ZrSiO4 (I41/amd), F on O's site next to a vacancy of O, in its lowest form at each charge / r2SCAN (remark: not checked against measurements) / relaxation volume in charge state -1 with the Fermi level at the valence band maximum: 0.0 Å³ / relaxation volume at charge -1, Fermi level at the bottom of the conduction band: -4.4 Å³ / strain derivative of the defect formation energy, dE_f/dε, for biaxial tension in the (001) plane, q = -1, E_F at the VBM: -13 meV/% / strain derivative of the defect formation energy for uniaxial stress along [100] (tensile strain positive), charge state -1, E_F at the VBM, minimum over defect orientations: -27 meV/% / upper limit over orientations of the formation energy vs. tensile strain slope, uniaxial stress along [100], charge -1, Fermi energy at the valence band edge: 15 meV/%
4H-SiC, B-on-C substitution next to a Cl-on-C substitution (BC–ClC), 4H polytype, charge +1, spin 1/2, on the hexagonal site of C and the quasi-cubic site of C, about Cs symmetry, nucleus: B with 4 Si at 1.85 to 1.94 Å, part of the defect, 5.39 Å from the atom with the most spin / PBEsol on HSE06 geometries / isotropic hyperfine parameter a for ¹¹B: -0.11 MHz / A_dip(¹¹B) (A∥ = A_iso + 2A_dip): 0.14 MHz / nuclear quadrupole coupling constant of ¹¹B: -0.44 MHz / site spin magnetisation (Voronoi-cell integration): 0.001 electrons
gas-phase dissociative electron attachment e⁻ + SnMe2(OMe)2 → SnMe(OMe)2⁻ + CH3 / CCSD(T)//ωB97X-D3(BJ) (remark: not checked against measurements) / 0 K thermochemical threshold energy: 0.46 eV
alpha-quartz GeO2 (P3121), F on O's site next to interstitial H, charge +1, spin 1/2, about C1 symmetry, nucleus: O with 1 H at 0.99 Å and 2 Ge at 1.83 to 1.94 Å, 1.94 Å from the atom with the most spin / HSE06 (remark: this charge is never the stable one) / PAW-sphere p spin population of the atom: 0.058 electrons
dissociation of adsorbed SiCl4 into SiCl3* and Cl* on Si-terminated MoSi2(112) (tetragonal phase) bearing 1.8 C6H6 per nm², 1.65 nm² of surface per periodic cell / RPBE//rev-vdW-DF2 (remark: the clean surface's cell may differ in width) / TS energy shift, covered minus clean surface, gas-referenced: 0.02 eV
zinc-blende InP (F-43m), N-on-P substitution next to an O-on-P substitution (NP–OP), charge 0, spin 1/2, about Cs symmetry, nucleus: In with 4 P at 2.56 Å, 4.25 Å from the atom with the most spin, mean of 2 alike / PBEsol on HSE06 geometries (remark: the isotropic part lacks core polarization) / A_iso(¹¹⁵In): 101 MHz / anisotropic ¹¹⁵In hyperfine interaction constant b (A∥ = a + 2b): 4.90 MHz
OSG (SiCOH) with one methyl group per three Si atoms (modeled as Si30C10O55H30), reaction Si-CH3 + HBr → Si-Br + CH4 of one molecule with one Si-CH3 bond, lowest obtained in a survey of bonds of the same type / PBE0-D3(BJ) on r2SCAN+rVV10 geometries (remark: barely checked against measurements; the glass is a bond-switching model; probably about 0.2 eV too low, to judge by coupled cluster on molecules) / ΔE‡ (relative to the separated gas molecule and glass): 1.37 eV
monoclinic ZrO2 (P21/c), F-on-O substitution next to a Hf-on-Zr substitution (FO–HfZr), charge 0, spin 1/2, on the O site with 3 Zr at a mean 2.09 Å, about C1 symmetry, nucleus: Zr with 6 O at 2.12 to 2.26 Å and 1 F at 2.23 Å, with the most spin / r2SCAN on HSE06 geometries (remark: not checked against measurements) / ⁹¹Zr quadrupole coupling constant C_Q: -35.5 MHz
perovskite BaTiO3 with 1 Bi and 1 Li both substituting for Ba per 8 formula units, most stable ordering found, relaxed to zero stress, space group P4mm, pc axes ordered a ≤ b ≤ c, single domain at 0 K, clamped lattice / r2SCAN+rVV10 with PBEsol's Born charges and ε∞ (remark: this method missed its lab check; the cell is polar, so this may be a frozen ferroelectric's response) / dielectric constant along b between fields of ±1 MV/cm: 104 / induced dielectric polarization P_ind (E ∥ b, 1 MV/cm): 9.14 μC cm⁻² / ESD at 1 MV/cm along b: 3.89 J/cm³
gaseous ZnH, name: zinc monohydride / binary-encounter-Bethe (BEB) theory on Hartree-Fock orbitals with an ωB97M-V threshold (remark: this method missed its lab check) / peak value of the total electron ionisation cross-section Q_ion: 3.90 Å²
aqueous cleavage of the Si-Si bond of SiF-Si across the dimer of a nine-atom cage cut from Si(100) and capped with H (a cluster model of silicon) by water, microsolvated by 3 additional waters, in pure water, associative channel / LC-ωPBE-D3(BJ)/SMD//B3LYP-D4 (remark: this method missed its lab check) / Gibbs free energy of the product complex relative to the separated reactants at 25 °C: -70.5 kJ mol⁻¹
H3PO4 attack on a Ga(OH)2(H2O)-PH2 cluster representing GaP with Ga–P bond rupture in aqueous medium, 6 additional explicit waters, etchant concentration 1 mol/L, via initial coordination of the entering group to the metal / ωB97M-V/SMD//B3LYP-D4 (remark: this method missed its lab check; the change with temperature is unreliable; the metal has fewer neighbors than in many solids, so may react far more easily than its film; the metal may hold too few waters; ωB97M-V's barriers on metals are below measured ones) / overall free-energy barrier ΔG‡ (80 °C, largest climb from the reactants or any earlier minimum): 70.1 kJ mol⁻¹ / log10 k (Eyring, per bond, k in s⁻¹, 80 °C, 1 M etchant): 2.5 / overall free-energy barrier ΔG‡ (160 °C, largest climb from the reactants or any earlier minimum): 71.8 kJ mol⁻¹ / log10 k (Eyring, per bond, k in s⁻¹, 160 °C, 1 M etchant): 4.3
amorphous Ga-Zn mixed oxide with a molar Ga-to-Zn ratio of 1:1, 36 Ga atoms, undefected host, quenched structure no. 6 / HSE06 on r2SCAN geometries (remark: such values missed their lab check; a learned potential made the glass) / mean absolute ⁷¹Ga quadrupolar coupling constant C_Q over all sites: 15.7 MHz / site-averaged magnitude of the ⁷¹Ga NMR quadrupolar coupling C_Q (32 sites with 4 O in the first coordination shell): 15.9 MHz / site-averaged magnitude of the ⁷¹Ga NMR quadrupolar coupling C_Q (4 sites with 5 O in the first coordination shell): 14.0 MHz
elementary step Si3H8* → H* + SiH3SiH2SiH2* on an Si-terminated MnP-type RhSi(011) slab (lattice setting b < a < c) carrying 12.6 preadsorbed Si per nm², 1.58 nm² of surface per periodic cell / rev-vdW-DF2 (remark: this method missed its lab check on clean surfaces' barriers; the search may have missed a lower arrangement of the layer) / forward barrier E_a,fwd, referenced to the adsorbed reactant: 0.31 eV / E_a of the reverse step, with the products adsorbed apart as the reference: 1.07 eV / saddle-point energy with respect to the gaseous reactant: -0.27 eV
isolated Co adatom on Pt(111) covered with 0.25 ML of S / r2SCAN+rVV10 (remark: the added element's arrangement is assumed) / distance to the closest S atom at the energetically most favorable site: 2.27 Å / height above the topmost atom of the clean surface at the most stable adsorption site: 0.28 Å / Bader charge at the lowest-energy site: 0.67 e / abs(μ_spin) on the adatom (Hirshfeld, lowest site): 2.18 μB
C (Fd-3m), Mg substitutional next to a Sn substitutional (MgC–SnC), charge -2, atom: C with 2 C at 1.42 Å, 1 Mg at 1.81 Å and 1 Sn at 2.04 Å, 1.7 Å from the defect / r2SCAN ΔSCF (remark: such values missed their lab check; one k-point can split like atoms by about 0.3 eV) / C 1s binding energy shift with respect to the pristine bulk: -6.86 eV / initial-state term of ΔE_B(C 1s) (defective minus perfect crystal): -6.38 eV / final-state relaxation contribution to the C 1s BE shift from the perfect-lattice value: -0.48 eV
amorphous In-Zn oxide (In:Zn = 2:1), In atom (with a share of the trapped electrons; neighbours O at 2.18, 2.19, 2.24 and 2.33 Å; nearest metal In at 3.14 Å; 2.86 Å from the defect) at interstitial H (charge -1; as a hydroxyl; nearest metals Zn at 2.3 Å, In at 2.5 Å, In at 2.7 Å, In at 2.8 Å and In at 2.9 Å) / LAK ΔSCF on r2SCAN geometries (remark: not checked against measurements; a learned potential made the glass; it may ionize in a larger cell; metals trap two of the electrons, and in HSE06 such forms are almost never as stable as charge +1; without the cell's charged background, about 0.2 eV higher per unit of positive charge) / In 3d core-level binding energy shift relative to the In average in the defect-free film: -0.13 eV
ScAl7N8 (Cm), Br on N's site, an ordered alloy, on the 2a site with 4 Al neighbours at a mean 1.94 Å / r2SCAN / shortest Br–Al bond length, q = +2: 2.39 Å / magnitude of the Br displacement from its lattice site for defect charge +2: 0.10 Å / shortest Br–Al bond length, q = +1: 2.40 Å / magnitude of the Br displacement from its lattice site for defect charge +1: 0.09 Å
CrO2Cl2 + SiCl2 → CrO2(SiCl3)Cl (insertion, gas phase) / r2SCAN-D4//ωB97X-D3(BJ) (remark: the same calculation in ωB97M-V missed its lab check on transition metals' reaction enthalpies; a species has a lower, rearranged form) / 298 K reaction enthalpy: -172.3 kJ mol⁻¹
orthorhombic YF3 (Pnma), Ni-on-Y substitution (NiY) / HSE06 (remark: this charge state isn't settled) / shortest Ni–F bond length, q = -3: 1.83 Å / magnitude of the Ni displacement from its lattice site for defect charge -3: 1.60 Å
bare Cu(100) surface, surface Cu atom (bonded to 8 Cu, and to Cl of the adsorbate; level with the adsorbate-free surface's top heavy atom; one of 4 alike) beside the adsorbed product of the step SiH2Cl2 → SiH2Cl* + Cl*, at a coverage of 0.99/nm² / r2SCAN on r2SCAN+rVV10 geometries (remark: the product may have lower forms) / Bader atomic charge q(Cu) in the electronic ground state: 0.13 e / QTAIM charge of Cu in the presence of the core hole, including the hole's charge: 0.61 e
polar orthorhombic (Pca21) HfO2 with Y on 12.5% of the cation sites and compensating vacancies on 3.12% of the O sites, (001) film at 0% biaxial strain, one quasi-random Hf28Y4O62 cell, lowest unconstrained path found for polarization reversal in 32 formula units / HSE06 on r2SCAN+rVV10 geometries (remark: not checked against measurements; its saddle is one of uniform reversal) / polarisation switching barrier: 34.8 meV per formula unit
amorphous mixed oxide of indium, gallium and zinc in the atomic proportions 3:1:1, O atom (bonded to 1 In and 2 Ga; 2.61 Å from the defect) at interstitial H (charge +1; as a hydroxyl; nearest metals In at 2.4 Å, Zn at 2.6 Å, In at 2.6 Å, In at 2.9 Å and Ga at 3.0 Å) / r2SCAN (remark: not checked against measurements; a learned potential made the glass; without the cell's charged background, about 0.2 eV higher per unit of positive charge; with the core hole its sign may differ) / initial-state O 1s core-level binding energy shift relative to the O average in the defect-free film: -0.06 eV / initial-state O 1s core-level shift (CLS) from the same atom's binding energy in the pristine structure: -0.08 eV
amorphous TiSi2O6 with one added Co atom, defect charge 0, ensemble average over cells / DD-PBE0 on r2SCAN geometries (remark: not checked against measurements; a learned potential made the glass; charge or spin leaves the guest in some cells) / barrier to diffuse 10 Å from its lowest-energy site: 0.14 eV
wurtzite ZnO, S-on-O substitution next to a Zn-site vacancy (SO–VZn), charge -1, spin 1/2, about Cs symmetry, nucleus: O with 3 Zn at 1.89 to 1.90 Å, 3.01 Å from the atom with the most spin, mean of 2 alike / HSE06 (remark: this charge is never the stable one) / ¹⁷O Fermi contact term: -19.7 MHz / anisotropic ¹⁷O hyperfine coupling constant b (A∥ = a + 2b): -14.4 MHz / ¹⁷O quadrupole coupling constant: 2.83 MHz / asymmetry parameter η: 0.04 / site spin magnetisation (Voronoi-cell integration): 0.086 electrons / l = 0 projected spin population in the atom's PAW sphere: 0.003 electrons
diamond cubic Si (Fd-3m), As substitutional next to the N interstitial (As_Si–N_i), μ_tot(q = +2) = 0 μB, μ_tot(q = +1) = 1 μB / DD-r2SCAN (remark: one charge is never the lowest (negative U); the pair isn't bound at some charges; such values missed their lab check) / vertical PL energy, conduction band electron captured by the defect at q = +2: 0.90 eV / vertical photoionisation energy for electron release from charge state +1: 1.14 eV / optical ionization energy (vertical) for hole detrapping from charge +2: 0.25 eV
α-cristobalite SiO2(101) with 4.9 single silanols per nm², band of the C-C stretch of CH3 bonded to C (mixed with the rock of CH3 bonded to C; the higher in wavenumber of 2 such; 2 modes per cell) at the reacting site after the step O-SiMe3* + [AlMe2(OiPr)]2 → O-Al2Me3(OiPr)2* + SiMe4 (earlier: SiMe3(NMe2) binds at O-H and loses NMe2 as HNMe2), 1.6 nm² cell / r2SCAN+rVV10 (remark: not checked against measurements; the product may have lower forms) / out-of-plane IR intensity per cell: 30 km/mol
ZB GaAs, Se-on-As substitution next to an As-site vacancy (SeAs–VAs), μ_tot(q = 0) = 0 μB, μ_tot(q = -1) = 1 μB / HISS (remark: one charge is never the lowest (negative U); the same atoms are lower as another defect; it has rearranged away from the named sites; such values missed their lab check) / vertical photoionisation energy for electron release from charge state -1: 1.42 eV / vertical emission energy for radiative hole capture at charge state -1: 0.29 eV
reaction Ir(EtCp)(chd)* → Ir(cyclo[C(CHCH3)CHCHCHCH])(chd)* + H* on Ir(211) precovered with 7.7 CO per nm², 1.82 nm² cell, chd: 1,3-cyclohexadiene / optB88-vdW//rev-vdW-DF2 (remark: the same calculation in rev-vdW-DF2 missed its lab check on clean surfaces' barriers; the barrier may be far too high, as the path may not begin at the reactant's lowest pose; the clean surface's value is doubtful; it binds differently on the clean surface) / TS energy shift, covered minus clean surface, gas-referenced: 3.78 eV
ZrHfO4 (Pc), Si-on-Hf substitution next to a Sr-on-Hf substitution (SiHf–SrHf), polar orthorhombic phase, Hf and Zr in alternate (001) planes, charge -1, spin 1/2, about C1 symmetry, nucleus: Sr with 8 O at 2.35 to 2.93 Å, part of the defect, 4.54 Å from the atom with the most spin / DD-PBE0 on HSE06 geometries (remark: this charge is never the stable one; the sign means little, as η is near 1) / C_Q(⁸⁷Sr): -67.3 MHz
m-HfO2, Ba-on-Hf substitution next to a F-on-O substitution (BaHf–FO), q = -1, 3-fold coordinated O site, host O–Hf bond lengths 2.04–2.14 Å / r2SCAN / atoms-in-molecules (AIM) charge of one oxygen atom 2.3 Å from the defect's center: -1.35 e / atoms-in-molecules (AIM) charge of one oxygen atom 2.5 Å from the defect's center: -1.29 e / atoms-in-molecules (AIM) charge of one oxygen atom 2.6 Å from the defect's center: -1.28 e / atoms-in-molecules (AIM) charge of one hafnium atom 2.7 Å from the defect's center: 2.65 e / atoms-in-molecules (AIM) charge of one oxygen atom 2.8 Å from the defect's center: -1.35 e / atoms-in-molecules (AIM) charge of one oxygen atom 3.0 Å from the defect's center: -1.31 e
wurtzite AlN (P63mc), Os-on-Al substitution (OsAl), charge +2, spin 1/2, about Cs symmetry, nucleus: N with 3 Al at 1.95 to 1.96 Å and 1 Os at 2.01 Å, 2.01 Å from the atom with the most spin / DD-PBE0 on HSE06 geometries / ¹⁴N Fermi contact hyperfine constant: -0.35 MHz / axial part b of the ¹⁴N hyperfine interaction (A∥ = a_iso + 2b): 3.64 MHz / C_Q(¹⁴N): 2.60 MHz / site spin magnetisation (Voronoi-cell integration): 0.054 electrons